gaseous InCl2(OH2) (name: aquadichloroindium) was studied in B2GP-PLYP-D3(BJ)//ωB97X-D3(BJ) (remark: not checked against measurements), where its vertical ionization energy equals 8.61 eV, its adiabatic ionization energy equals 7.25 eV, its vertical electron affinity equals 2.29 eV, its adiabatic electron affinity equals 3.23 eV and its anion vertical detachment energy equals 4.02 eV. Hf impurity at the Σ5 (310)[001] symmetric tilt grain boundary in face-centered cubic Cu (solute coverage of one atom per 0.81 nm²) was studied in r²SCAN (remark: this method missed its lab check), where its segregation energy from a substitutional site in bulk Cu (negative if bound) (most stable site) equals -1.52 eV. the product complex of the gas-phase silylation Ir(Me-amd)(CO)2 + SiH4 → Ir(SiH3)(CO)2 + HMe-amd (singlet; HMe-amd: N,N'-dimethylacetamidine, Me-amd: N,N'-dimethylacetamidinate) was studied in ωB97X-D3(BJ), where its entropy at 298 K and 1 bar relative to the separated reactants equals -143.1 J/(mol K), its C-Si distance (additional bond between the two reactants) equals 2.98 Å, its C-Si Mayer bond order (additional bond between the two reactants) equals 0.13 and its total Hirshfeld charge on the first reactant's atoms equals 0.08 e. W_2/4H-SiC(0001) with each topmost Si atom capped by one H (lowest-energy configuration found, surface reaction allowed) was studied in HSE06+D3(BJ)//r²SCAN+rVV10 (remark: the same calculation in r2SCAN+rVV10 missed its lab check; it reacts with the surface, and a lower structure may well be missing), where its binding energy per atom against free atoms (positive if bound) equals 4.38 eV. A Zn atom (bonded to 4 O; 2.53 Å from the defect) at interstitial H (charge -1; as a hydroxyl; nearest metals Ga at 2.4 Å, Zn at 2.5 Å, Zn at 2.5 Å, In at 2.5 Å and Zn at 2.6 Å) in amorphous In-Ga-Zn-O (In:Ga:Zn = 2:1:3) was studied in r²SCAN (remark: not checked against measurements; a learned potential made the glass; it may ionize in a larger cell; metals trap two of the electrons, and in HSE06 such forms are almost never as stable as charge +1; includes a lasting rearrangement of the glass; without the cell's charged background, about 0.2 eV higher per unit of positive charge; with the core hole its sign may differ), where its initial-state Zn 1s binding-energy shift (relative to its element's mean in the defect-free film) equals 0.03 eV and its initial-state Zn 1s binding-energy shift (relative to the same atom without the defect) equals 0.25 eV. Tricarbonyl(cycloheptatriene)molybdenum adsorbed on β-Si₃N₄(0001) with surface group densities of 6.0 nm⁻² (OH) and 6.0 nm⁻² (NH) (A = 1.50 nm², P = 10 Pa) was studied in transition-state theory on rev-vdW-DF2//r²SCAN+rVV10 (remark: not checked against measurements; the slab has a lower form), where its log10 of the equilibrium fractional coverage by the intact molecule, ignoring reactions (250 °C) equals -8.8. Within r²SCAN+rVV10, a free-standing (101) slab of polar orthorhombic (Pca21) HfO₂ with 8 cation layers (bulk polarization along c, 1×2 supercell, OH⁻ on the positive termination and H⁺ on the negative one, each at a coverage of 3 per 73 Å² cell) (remark: not checked against measurements; sensitive to the arrangement of H) is found to have a vacuum level at the polarization's positive face minus that at its negative face of 0.83 eV and a change in ionisation energy from the bare film (from the bulk band edge, mean of both faces) of -0.57 eV. Within r²SCAN+rVV10, wurtzite GaN with Mg on 4.17% of the cation sites and Ti on 4.17% of the cation sites (stress-free, one quasi-random Ga44Mg2Ti2N48 cell) is found to have an effective coordination number of Ga of 4.0, a mean bond length of Ga of 1.945 Å, an effective coordination number of Mg of 4.0, a mean bond length of Mg of 2.040 Å, an effective coordination number of Ti of 4.0 and a mean bond length of Ti of 1.925 Å.